DFT results

titanium tin selenide TiSnSe4 (space group P2/m, No. 10), 2D sheet, 2 layers
functional: LDA
work function: 5.91 eV

ordered Ga0.5Al0.5Sb (space group Cm, No. 8), neutral Al-on-Sb antisite (next to 1 Al and 3 Ga), under -1% of biaxial strain in the (11-20) plane, 32-atom cell, from the pure elements
functional: PBEsol
defect formation energy: 1.74 eV